First-principles data

crystal	space group	case	method	result
Rb2YInCl6	P21/c	-	HSE06+D3	calculated energy gap 4.36 eV
aluminium tantalate	C2/m	-	HSE06	calculated energy gap 5.78 eV
PdSrP	P6_3/mmc	pair: P Pd	PET-MAD, in a cluster expansion on structures that the potential relaxed and DFT didn't	energy of ordering from the cluster expansion of a machine-learned force field 197 meV/atom
Sr(SCN)2	C2/c	-	r²SCAN	static dielectric constant κ 7.0
Sn3SiO8	Cmmm	-	HSE06	formation enthalpy -1.87 eV/atom
NbTaLiS4	P2/m	-	LDA	average volume per atom 16.9 Å^3/atom
Ge2ON2	Cmc2_1	-	the Bethe-Salpeter equation (on r²SCAN's bands)	BSE binding energy of the lowest singlet exciton 0.339 eV; E(first bright exciton) − E(S_1) 0.000 meV; total oscillator strength of the lowest bright exciton 0.28 per nm³; oscillator strength of the first bright exciton along its strongest polarization direction 0.9 per nm³; singlet–triplet energy gap ΔE_ST 89.0 meV
matlockite (lead fluorochloride)	-	-	r²SCAN+rVV10	ω_max(Γ) without LO-TO splitting 299 cm^-1; wavenumber of the most intense Raman band in the 120–400 cm⁻¹ region 168 cm^-1; absolute Raman efficiency of the dominant line in the 120–400 cm⁻¹ window 173.5 10⁻⁹ per cm and steradian; Raman efficiency summed over all non-longitudinal modes between 120 and 400 cm⁻¹ 368.2 10⁻⁹ per cm and steradian; area of the dominant Raman band in the 120–400 cm⁻¹ window normalised to the whole-spectrum area 41 %
Ni2LaH5	Cmm2	element: H	PBEsol, harmonic	lowest non-acoustic phonon frequency at Γ using the PBEsol functional (negative values denote imaginary modes) 101 cm^-1; PBEsol wavenumber of the highest mode at q = 0 with no LO-TO correction 1640 cm^-1; PBEsol frequency of the softest cell-doubling mode (negative values denote imaginary modes) 39 cm^-1; most negative imaginary-mode wavenumber calculated with the PBEsol functional (0 if none) 0 cm^-1; PBEsol highest phonon frequency ω_max 1644 cm^-1; PBEsol mean phonon frequency ⟨ω⟩ 759 cm^-1
ZnNi(CN)4	P4/nmm	-	HSE06	calculated energy gap 4.36 eV
TcLiN2	P6_3/mmc	temperature: 300	r²SCAN	four-phonon contribution to the total scattering rate of heat-carrying phonons at 300 K (BTE, r2SCAN) 9 %; phonon MFP at 50% of cumulative κ_L at 300 K from the Boltzmann transport equation with r2SCAN 50.5 nm
BeN3Cl	C2/m	-	r²SCAN+rVV10	magnetic moment per atom 0.00 μB/atom